Calculated properties

- KTi2H2F11 (P-1), (100) surface, ending in 2 F over F: r2SCAN meta-GGA tensile surface stress averaged over directions 0.0 N/m
- orthorhombic Au$_2$InSn(010) (Pmmn, No. 59), terminated by half a layer of InSn, with 2 Au beneath: r2SCAN meta-GGA tensile surface stress averaged over directions 0.9 N/m
- tetragonal HfTi$_4$N$_4$(101) (I4/m, No. 87), Ti-terminated, with N and Ti beneath: r2SCAN meta-GGA tensile surface stress averaged over directions 0.4 N/m
- tetragonal Ca$_2$Au$_2$Pb(201) (P4/mbm, No. 127), Au-terminated, with Ca beneath: r2SCAN meta-GGA tensile surface stress averaged over directions 0.5 N/m
- triclinic CsHg(100) (P$\bar{1}$, No. 2), Cs-terminated, with Cs and Hg beneath: r2SCAN meta-GGA tensile surface stress averaged over directions 0.2 N/m
- Fe3CoAl4 (P4/mmm), (104) surface, ending in Fe3CoAl4 over Fe3CoAl4: r2SCAN meta-GGA tensile surface stress averaged over directions 1.6 N/m
- orthorhombic diiron boride(010) (Fddd, No. 70), Fe-terminated, with Fe$_2$B$_2$ beneath: r2SCAN meta-GGA tensile surface stress averaged over directions 2.6 N/m
- Fe5Co6Al (Immm), (011) surface, ending in half a plane of Al over Co: r2SCAN meta-GGA tensile surface stress averaged over directions 2.1 N/m
- MgZnSe2 (I-42d), (101) surface, ending in half a plane of Se over Mg: r2SCAN+rVV10 tensile surface stress averaged over directions 0.3 N/m
- Sr7Os4O19 (C2/m), (010) surface, ending in half a plane of O over Sr7Os4O7, 12 O and Sr7Os4O7: r2SCAN meta-GGA tensile surface stress averaged over directions -0.6 N/m
- tetragonal LaNiPN(100) (P4/nmm, No. 129), LaNiPN-terminated, with LaNiPN beneath: r2SCAN meta-GGA tensile surface stress averaged over directions 0.9 N/m
- orthorhombic ScCoGa$_2$(010) (Cmcm, No. 63), Sc-terminated, with 2 Ga beneath: r2SCAN meta-GGA tensile surface stress averaged over directions 0.0 N/m
- tetragonal lanthanum diselenide(001) (P4/nmm, No. 129), Se-terminated, with La beneath: r2SCAN+rVV10 tensile surface stress averaged over directions 2.1 N/m
- rhombohedral Ni$_3$Sn$_4$(0001) (R$\bar{3}$m, No. 166), Sn-terminated, with Ni beneath: r2SCAN meta-GGA tensile surface stress averaged over directions 0.8 N/m
- tetragonal Sr$_2$MgAu$_4$Al$_3$(112) (P$\bar{4}$m2, No. 115), Al-terminated, with Au beneath: r2SCAN meta-GGA tensile surface stress averaged over directions 0.6 N/m
- rhombohedral LaInPO(0001) (R$\bar{3}$m, No. 166), O-terminated, with La beneath: r2SCAN meta-GGA tensile surface stress averaged over directions 3.4 N/m